| Compound | System | Functional | Remark | Result |
|---|---|---|---|---|
| bare Si0.5Ge0.5(100), with buckled dimers (p(2×2)) | C atom (bonded to 2 O and C) of intact adsorbed acetic acid, coverage 0.82 per nm² | r²SCAN ΔSCF on r²SCAN+rVV10 geometries | one random arrangement of the alloy; less sure, as electrons probably drifted into a level that the hole pulls down | core-level C 1s binding energy (from the vacuum level of the adsorbate-free surface, calibrated to one measured line) 293.50 eV |
| clean AlN(10-10) | C atom (bonded to 2 H and C, and to Al of the surface) of intact adsorbed C2H4, at a coverage of 1.08/nm² | r²SCAN ΔSCF on r²SCAN+rVV10 geometries | its lab check passed, but had no case like this | core-level C 1s binding energy (from the vacuum level of the adsorbate-free surface, calibrated to one measured line) 287.89 eV |
| a-HfO₂ with OH coverage of 6.7 nm⁻² | C atom (in C5H9O2; bonded to 3 H and C; one of 3 alike) of reacted tBuCOOH (split into C5H9O2 (on Hf) and H (on O)), at a coverage of 0.84/nm² | r²SCAN ΔSCF on r²SCAN+rVV10 geometries | its lab check passed, but had no case like this; one small patch, and a learned potential made the glass; other products may be lower | core-level C 1s binding energy (from the vacuum level of the adsorbate-free surface, calibrated to one measured line) 289.91 eV |
| surface of dried amorphous SiO₂, with exposed Si atoms under strain and 1.4 free OH per square nanometre | C atom (bonded to 3 H and O) of intact adsorbed MeOH, at a coverage of 0.69/nm² | PBEsol ΔSCF on r²SCAN+rVV10 geometries | its lab check passed, but had no case like this; one small patch, and a learned potential made the glass; the surface is metastable, as it has a lower form | core-level C 1s binding energy (from the vacuum level of the adsorbate-free surface, calibrated to one measured line) 293.61 eV |
| a-Al₂O₃ with OH coverage of 7.2 nm⁻² | C atom (bonded to 2 H, N and C; one of 2 alike) of intact adsorbed SiH3(NEt2), at a coverage of 0.90/nm² | HSE06 ΔSCF on r²SCAN+rVV10 geometries | its lab check passed, but had no case like this; one small patch, and a learned potential made the glass; the surface is metastable, as it has a lower form | core-level C 1s binding energy (from the vacuum level of the adsorbate-free surface, calibrated to one measured line) 291.23 eV |
| NH₂- and NH-covered beta-phase Si₃N₄(0001) (6.0 and 6.0 per nm², respectively) | C atom (in C6H18N3Sn; bonded to 3 H and N; one of 6 alike) of the adsorbed product of the step N-H* + Sn(NMe2)4 → N-Sn(NMe2)3* + HNMe2, at a coverage of 0.67/nm² | r²SCAN ΔSCF on r²SCAN+rVV10 geometries | its lab check passed, but had no case like this; the product may have lower forms | core-level C 1s binding energy (from the vacuum level of the adsorbate-free surface, calibrated to one measured line) 290.01 eV |
| bare CoSi₂(111) slab whose topmost trilayer is Si–Co–Si | C atom (bonded to 3 H and S) of intact adsorbed MeSH, at a coverage of 0.91/nm² | PBEsol ΔSCF on r²SCAN+rVV10 geometries | its lab check passed, but had no case like this | core-level C 1s binding energy (from the Fermi level, calibrated to one measured line) 284.78 eV |
| a-InGaZnO₄ with OH coverage of 6.9 nm⁻² | C atom (in C2H5; bonded to 3 H and C) of reacted AlEt3 (split into C4H10Al (on O) and C2H5 (on Ga)), at a coverage of 0.86/nm² | HSE06 ΔSCF on r²SCAN+rVV10 geometries | its lab check passed, but had no case like this; one small patch, and a learned potential made the glass; the surface is metastable, as it has a lower form; other products may be lower | core-level C 1s binding energy (from the vacuum level of the adsorbate-free surface, calibrated to one measured line) 289.73 eV |
| gaseous tris(ethylcyclopentadienyl)yttrium (Y(EtCp)3) | C atom (bonded to H, 2 C and Y; C-C 1.41 Å, C-Y 2.73 Å; one of 6 alike), free molecule | r²SCAN ΔSCF on r²SCAN+rVV10 geometries | its lab check passed, but lacked some of these elements | core-level C 1s binding energy (from the vacuum level, calibrated to one measured line) 289.24 eV; core-level C 1s binding-energy shift (relative to C bonded to 4 H in gaseous CH4) -1.60 eV; initial-state part of the C 1s shift (relative to C bonded to 4 H in gaseous CH4) 0.26 eV; final-state (screening) part of the C 1s shift (relative to C bonded to 4 H in gaseous CH4) -1.86 eV |
| Ru(0001)-(2×2) with 0.25 ML of O in hcp sites | C atom (bonded to 3 H and C; one of 3 alike) of intact adsorbed tBuNH2, at a coverage of 0.99/nm² | r²SCAN ΔSCF on r²SCAN+rVV10 geometries | its lab check passed, but had no case like this; the hole is probably overscreened in this small cell | core-level C 1s binding energy (from the Fermi level, calibrated to one measured line) 284.56 eV |
| clean RuAl(110) | C atom (bonded to 3 C and Ru) of intact adsorbed Ru(EtCp)2, at a coverage of 1.00/nm² | PBEsol ΔSCF on r²SCAN+rVV10 geometries | its lab check passed, but had no case like this; partly dissociated, with a bond stretched by over 18%; at best metastable, as a reacted form is lower | core-level C 1s binding energy (from the Fermi level, calibrated to one measured line) 284.77 eV |
| gaseous (tert-butylimido)tris(diethylamido)niobium (Nb(NtBu)(NEt2)3) | C atom (bonded to 2 H, N and C; one of 6 alike), free molecule | PBEsol ΔSCF on r²SCAN+rVV10 geometries | its lab check passed, but lacked some of these elements | core-level C 1s binding energy (from the vacuum level, calibrated to one measured line) 290.76 eV; core-level C 1s binding-energy shift (relative to C bonded to 4 H in gaseous CH4) -0.08 eV |
| uncovered (0001) face of cobalt | C atom (bonded to 3 H and C) of intact adsorbed MeCHO, at a coverage of 1.19/nm² | r²SCAN ΔSCF on r²SCAN+rVV10 geometries | - | core-level C 1s binding energy (from the Fermi level, calibrated to one measured line) 284.52 eV |
| gaseous (3-aminopropyl)triethoxysilane (APTES) | C atom (bonded to 2 H, C and Si), free molecule | r²SCAN ΔSCF on r²SCAN+rVV10 geometries | - | core-level C 1s binding energy (from the vacuum level, calibrated to one measured line) 289.46 eV; core-level C 1s binding-energy shift (relative to C bonded to 4 H in gaseous CH4) -1.38 eV; initial-state part of the C 1s shift (relative to C bonded to 4 H in gaseous CH4) -0.16 eV; final-state (screening) part of the C 1s shift (relative to C bonded to 4 H in gaseous CH4) -1.22 eV |
| bare Mo(110) | C atom (in C6H16NSi; bonded to H, N and 2 C; one of 2 alike) of reacted SiH3(NiPr2) (split into C6H16NSi (on Mo) and H (on Mo)), coverage 0.89 per nm² | RPBE ΔSCF on r²SCAN+rVV10 geometries | its lab check passed, but had no case like this; other products may be lower; the hole is probably overscreened in this small cell; a charge-transfer final state, so the main line may lie higher | core-level C 1s binding energy (from the Fermi level, calibrated to one measured line) 286.04 eV |
| H-covered Ge(100)-p(2×1) with all dimers doubly occupied (one H per dimer Ge) | C atom (in C9H24HfN3; bonded to 3 H and N; one of 3 alike) of the adsorbed product of the step Ge-H* + Hf(NEtMe)4 → Ge-Hf(NEtMe)3* + HNEtMe, at a coverage of 0.78/nm² | r²SCAN ΔSCF on r²SCAN+rVV10 geometries | its lab check passed, but had no case like this; the product may have lower forms | core-level C 1s binding energy (from the vacuum level of the adsorbate-free surface, calibrated to one measured line) 290.15 eV |
| gaseous tetrakis(tert-butoxo)titanium (Ti(OtBu)4) | C atom (bonded to 3 H and C; one of 12 alike), free molecule | HSE06 ΔSCF on r²SCAN+rVV10 geometries | - | core-level C 1s binding energy (from the vacuum level, calibrated to one measured line) 290.07 eV; core-level C 1s binding-energy shift (relative to C bonded to 4 H in gaseous CH4) -0.77 eV |
| uncovered (111) face of iridium | C atom (in C2H6N; bonded to 3 H and N; one of 2 alike) of the adsorbed product of the step Hf(NMe2)4 → Hf(NMe2)3* + NMe2*, at a coverage of 0.98/nm² | r²SCAN ΔSCF on r²SCAN+rVV10 geometries | its lab check passed, but had no case like this; the product may have lower forms | core-level C 1s binding energy (from the Fermi level, calibrated to one measured line) 285.09 eV |
| bare (-111) surface of monoclinic ZrO₂ | C atom (bonded to O and 2 C) of intact adsorbed hexafluoroacetylacetone (enol), at a coverage of 0.75/nm² | HSE06 ΔSCF on r²SCAN+rVV10 geometries | its lab check passed, but had no case like this; at best metastable, as a reacted form is lower | core-level C 1s binding energy (from the vacuum level of the adsorbate-free surface, calibrated to one measured line) 292.06 eV |
| bare Pnma-NiSi(010) (shortest cell edge along b) | C atom (bonded to H, O and 2 C) of intact adsorbed iPrOH, at a coverage of 0.89/nm² | RPBE ΔSCF on r²SCAN+rVV10 geometries | its lab check passed, but had no case like this; the thin slab distorts; the surface is metastable, as it has a lower form | core-level C 1s binding energy (from the Fermi level, calibrated to one measured line) 287.07 eV |
| uncovered (110) face of tantalum | C atom (in C2H5O; bonded to 3 H and C) of reacted EtOH (split into C2H5O (on Ta) and H (on Ta)), at a coverage of 0.81/nm² | PBEsol ΔSCF on r²SCAN+rVV10 geometries | other products may be lower | core-level C 1s binding energy (from the Fermi level, calibrated to one measured line) 284.91 eV |
| uncovered (110) face of tungsten | C atom (in C8H22MoN4; bonded to 2 H and N, and to 3 W of the surface; one of 2 alike) of reacted Mo(NMe2)4 (split into C8H22MoN4 (on W) and 2 × H (on W)), at a coverage of 0.88/nm² | r²SCAN ΔSCF on r²SCAN+rVV10 geometries | its lab check passed, but had no case like this; other products may be lower | core-level C 1s binding energy (from the Fermi level, calibrated to one measured line) 285.08 eV |
| gaseous 2,2,6,6-tetramethyl-3,5-heptanedione (enol) (Hthd) | C atom (bonded to 3 H and C; C-C 1.54 Å; the lower in binding energy of 2 such; one of 3 alike), free molecule | r²SCAN ΔSCF on r²SCAN+rVV10 geometries | - | core-level C 1s binding energy (from the vacuum level, calibrated to one measured line) 290.37 eV; core-level C 1s binding-energy shift (relative to C bonded to 4 H in gaseous CH4) -0.47 eV; initial-state part of the C 1s shift (relative to C bonded to 4 H in gaseous CH4) 0.43 eV; final-state (screening) part of the C 1s shift (relative to C bonded to 4 H in gaseous CH4) -0.90 eV |
| gaseous chlorodimethylindium (InMe2Cl) | C atom (bonded to 3 H and In; one of 2 alike), free molecule | r²SCAN ΔSCF on r²SCAN+rVV10 geometries | its lab check passed, but lacked some of these elements | core-level C 1s binding energy (from the vacuum level, calibrated to one measured line) 290.08 eV; core-level C 1s binding-energy shift (relative to C bonded to 4 H in gaseous CH4) -0.76 eV; initial-state part of the C 1s shift (relative to C bonded to 4 H in gaseous CH4) 0.63 eV; final-state (screening) part of the C 1s shift (relative to C bonded to 4 H in gaseous CH4) -1.39 eV |
| bare NiAl(110) | C atom (bonded to 3 H and Si; one of 3 alike) of intact adsorbed SiHMe3, coverage 1.08 per nm² | PBEsol ΔSCF on r²SCAN+rVV10 geometries | its lab check passed, but had no case like this; the hole is probably overscreened in this small cell | core-level C 1s binding energy (from the Fermi level, calibrated to one measured line) 284.45 eV |
| gaseous tris(tert-butyl)gallium (Ga(tBu)3) | C atom (bonded to 3 H and C; one of 9 alike), free molecule | PBEsol ΔSCF on r²SCAN+rVV10 geometries | its lab check passed, but lacked some of these elements | core-level C 1s binding energy (from the vacuum level, calibrated to one measured line) 290.02 eV; core-level C 1s binding-energy shift (relative to C bonded to 4 H in gaseous CH4) -0.82 eV |
| gaseous tetraethoxohafnium (Hf(OEt)4) | C atom (bonded to 3 H and C; one of 4 alike), free molecule | HSE06 ΔSCF on r²SCAN+rVV10 geometries | its lab check passed, but lacked some of these elements | core-level C 1s binding energy (from the vacuum level, calibrated to one measured line) 290.37 eV; core-level C 1s binding-energy shift (relative to C bonded to 4 H in gaseous CH4) -0.47 eV |
| gaseous (benzene)(1,3-cyclohexadiene)ruthenium (Ru(C6H6)(chd)) | C atom (bonded to H, 2 C and Ru; C-C 1.41 to 1.42 Å, C-Ru 2.24 Å; one of 6 alike), free molecule | PBEsol ΔSCF on r²SCAN+rVV10 geometries | its lab check passed, but lacked some of these elements | core-level C 1s binding energy (from the vacuum level, calibrated to one measured line) 290.36 eV; core-level C 1s binding-energy shift (relative to C bonded to 4 H in gaseous CH4) -0.48 eV |
| p(2×2) asymmetric-dimer reconstruction of clean Si(100) | C atom (in CH3; bonded to 3 H, and to Si of the surface) of reacted AlMe3 (split into C2H6Al (on Si) and CH3 (on Si)), at a coverage of 0.85/nm² | r²SCAN ΔSCF on r²SCAN+rVV10 geometries | its lab check passed, but had no case like this; other products may be lower | core-level C 1s binding energy (from the vacuum level of the adsorbate-free surface, calibrated to one measured line) 288.92 eV |
| gaseous 1,3-butadiene | C atom (bonded to 2 H and C; one of 2 alike), free molecule | PBEsol ΔSCF on r²SCAN+rVV10 geometries | - | core-level C 1s binding energy (from the vacuum level, calibrated to one measured line) 290.19 eV; core-level C 1s binding-energy shift (relative to C bonded to 4 H in gaseous CH4) -0.65 eV |